Computed values

| compound | system | functional | remark | result |
|---|---|---|---|---|
| fluorinated (1̄11) face of monoclinic-phase HfO₂ carrying 18.3 fluorine atoms per square nanometer | C atom (bonded to 2 C and 2 Co) of intact adsorbed dicobalt hexacarbonyl tert-butylacetylene, coverage 0.76 per nm² | r²SCAN ΔSCF on r²SCAN+rVV10 geometries | not checked against measurements; the surface is metastable, as it has a lower form; a bond of the surface opens; less sure, as electrons probably drifted into a level that the hole pulls down | core-level C 1s binding-energy shift (relative to C bonded to 2 C and 2 Co in gaseous CCTBA) 0.14 eV; final-state (screening) part of the C 1s shift (relative to C bonded to 2 C and 2 Co in gaseous CCTBA) -0.74 eV |
| hydroxylated α-Al₂O₃(0001) (15.3 bridging OH/nm²) | C atom (in a molecule with no bond to the surface; bonded to 3 H and C; one of 4 alike) of intact adsorbed Hf(NEtMe)4, coverage 0.73 per nm² | r²SCAN ΔSCF on r²SCAN+rVV10 geometries | not checked against measurements | shift in C 1s binding energy from that of C bonded to 3 H and another C in tetrakis(ethylmethylamino)hafnium vapour -0.39 eV; initial-state contribution to the C 1s core-level shift relative to C bonded to 3 H and C in gaseous Hf(NEtMe)4 0.16 eV; final-state relaxation contribution to the C 1s BE shift with respect to the C atom bonded to 3 H and C in the gas-phase tetrakis(ethylmethylamido)hafnium molecule -0.55 eV |
| amorphous SiO2 with 4.1 OH per nm² | C atom (in a molecule with no bond to the surface; bonded to H and 2 C; one of 5 alike) of intact adsorbed benzaldehyde, coverage 0.69 per nm² | PBEsol ΔSCF on r²SCAN+rVV10 geometries | not checked against measurements; one small patch, and a learned potential made the glass; the surface is metastable, as it has a lower form; at best metastable, as a reacted form is lower | core-level C 1s binding-energy shift (relative to C bonded to H and 2 C in gaseous benzaldehyde, a mean over 5 such atoms) -0.56 eV |
| clean (0001) surface of β-Si₃N₄ | C atom (bonded to 3 H and C; 4.3 Å above the adsorbate-free surface's top heavy atom; one of 2 alike) of intact adsorbed SiH3(NiPr2), coverage 0.67 per nm² | PBEsol ΔSCF on r²SCAN+rVV10 geometries | not checked against measurements; the surface is metastable, as it has a lower form; at best metastable, as a reacted form is lower | ΔEB(C 1s) relative to C coordinated by 3 H and one C in SiH₃(NiPr₂) gas 0.86 eV |